{"compound": "YNiAl", "space_group": "Pbcm", "method": "r2SCAN", "real part of the relative permittivity at 633 nm": -3.2, "ε2 at 633 nm": 17}
{"compound": "S1 Se1 Zr1", "space_group": "No. 11", "method": "r2SCAN+rVV10", "C46 [GPa]": -3.2}
{"compound": "Br8 Ca1 Na3 Rb3", "space_group": "No. 166", "method": "r2SCAN+rVV10", "hole effective mass mh* in the (001) plane [m_e]": 2.9, "mh* (∥ c) [m_e]": 7.2}
{"compound": "O6 Sc1 Sr2 W1", "space_group": "No. 148", "method": "r2SCAN+U", "energy separation to the next valence band of the same spin [eV]": 2.49}
{"compound": "Cd1 Co3 O24 P8", "space_group": "No. 5", "method": "r2SCAN+U", "O 2p orbital occupancy per atom": 5.0, "band center ε_2p − E_VBM of occupied O states [eV]": -3.88}
{"compound": "Ag3 Ba1", "space_group": "No. 59", "method": "r2SCAN", "average QTAIM atomic volume of Ba [Å3]": 30.4, "average QTAIM atomic volume of Ag [Å3]": 26.0}
{"compound": "Gd2 Mo1 O9 Ra3", "space_group": "No. 164", "method": "r2SCAN", "energy above hull (E_hull) [meV atom⁻¹]": 0.0, "cohesive energy [eV/atom]": 5.98, "density [g/cm^3]": 8.34, "energy of formation including the spin-orbit interaction [eV/atom]": -3.068}
{"compound": "Hf4C2SbS", "space_group": "P-6m2", "method": "r2SCAN", "cell volume per atom [Å³/atom]": 16}
{"compound": "As3 K1 Rb1", "space_group": "No. 69", "method": "HSE06", "calculated minimum direct band gap [eV]": 0.84, "calculated SOC-corrected band gap [eV]": 0.84}
{"compound": "Ag2 Sb1 Sc1", "space_group": "No. 123", "method": "r2SCAN", "L* value": 77, "a*": 2, "b*": 4, "C* (CIELAB color)": 5}
{"compound": "Mg5P8", "space_group": "C2/m", "method": "r2SCAN", "hole effective mass along the b axis [m_e]": 0.40, "mh at 4° to the (100) plane normal [m_e]": 0.47, "effective hole mass along a direction tilted 4° from the c axis [m_e]": 2.0}
{"compound": "Au5 Cu3", "space_group": "No. 65", "method": "r2SCAN", "intensity reflection coefficient at 450 nm [%]": 48, "intensity reflection coefficient at 550 nm [%]": 61, "intensity reflection coefficient at 633 nm [%]": 70, "intensity reflection coefficient at 650 nm [%]": 73}